Computed values

| formula | space group | system | theory | result |
|---|---|---|---|---|
| WMoSe2Te2 | P3m1 | -0.8% uniaxial strain along [1-100] | rev-vdW-DF2 | calculated bandgap 0.16 eV |
| AlCu | P-6m2 | +2.4% biaxial strain in the (0001) plane | vdW-DF2 | DOS within ~0.2 eV of E$_{F}$ 0.304 states/eV per atom; strain-induced change in total energy 5.370 meV per atom; mean biaxial stress (tension positive) 2.682 GPa |
| GeSi2C2 | R3m | +1.6% biaxial strain in the (0001) plane | PET-MAD-S 1.6 (machine-learned potential) | atomic volume 12.8 Å³/atom |
| ScAlO3 perovskite | Pnma | +3% uniaxial strain along [001], other dimensions held | MACE-MPA-0 (machine-learned potential) | strain-induced change in total energy 9.457 meV per atom; uniaxial tensile stress (negative in compression) 10.47 GPa |